Simulation summary

C (100) (Fd-3m)/AgBr (100) (Fm-3m) interface by r2SCAN+rVV10 -> shortest film–substrate distance 2.00 angstrom
YPt3 (111) (Pm-3m)/BN (0001) (P63/mmc) interface by r2SCAN+rVV10 -> shortest film–substrate distance 2.99 angstrom, potential step due to the interface dipole 0.98 eV
Pm-3m NbO(100) on Fd-3m Si(100) by r2SCAN+rVV10 -> shortest film–substrate distance 2.51 angstrom, potential step due to the interface dipole -1.36 eV
Ra (100) (Im-3m)/Ba3SiO5 (001) (I4/mcm) interface by r2SCAN+rVV10 -> shortest film–substrate distance 2.66 angstrom, potential step due to the interface dipole 2.80 eV